First-principles data

Task: estimate the LDA result for ZrGeO4 (space group Cmmm) (remark: doubtful: it includes the strain energy of another functional's geometry).
Answer: heat of formation -2.83 eV/atom

Q: What does LDA give for tetragonal K₂NbF₄ (space group I4/mmm)?
A: The heat of formation is -2.45 eV/atom.

Task: estimate the LDA result for tetragonal TaRu₂Ag (space group I-4m2).
Answer: heat of formation 0.16 eV/atom

Q: What does r2SCAN give for rhombohedral Cu₂TeBr₆ (space group R-3) (remark: doubtful: it includes the strain energy of another functional's geometry)?
A: The heat of formation is -0.50 eV/atom.

Task: estimate the HSE06 result for tetragonal Pt₄GaAl₃ (space group P4/mmm) (remark: doubtful: it includes the strain energy of another functional's geometry).
Answer: heat of formation -0.98 eV/atom

Q: What does PET-OMat-S+D3(BJ) (machine-learned potential) give for monoclinic ScAgSe₂ (space group C2/m)?
A: The heat of formation is -1.07 eV/atom.

Q: What does PBEsol+SOC give for tetragonal Cs₂Na₂SeTe (space group P4mm)?
A: The heat of formation is -1.05 eV/atom.

Q: What does r2SCAN give for monoclinic BaCaC₄N₄S₄ (space group C2)?
A: The heat of formation is -0.59 eV/atom.

Q: What does PBEsol give for rhombohedral In₃BSbAs₃ (space group R3m)?
A: The heat of formation is 0.05 eV/atom.

Task: estimate the r²SCAN+rVV10 result for Ag2MgSiO4 (space group I-42m).
Answer: heat of formation -1.93 eV/atom

Q: What does PBEsol give for orthorhombic WSi₃C₄ (space group Amm2)?
A: The heat of formation is 0.17 eV/atom.

Task: estimate the r2SCAN result for rhombohedral BaPtSn₂ (space group R-3m).
Answer: heat of formation -0.80 eV/atom

Q: What does PBEsol give for tetragonal K₂WOCl₅ (space group I4mm)?
A: The heat of formation is -1.60 eV/atom.

Q: What does LDA give for tetragonal Au₅GeSb (space group P4/mmm)?
A: The heat of formation is 0.04 eV/atom.

Task: estimate the PBEsol result for rhombohedral Zn₄HgTe₅ (space group R3m).
Answer: heat of formation -0.33 eV/atom

Q: What does BEEF-vdW give for tetragonal Ba₂LaAu (space group P4/mmm)?
A: The heat of formation is -0.28 eV/atom.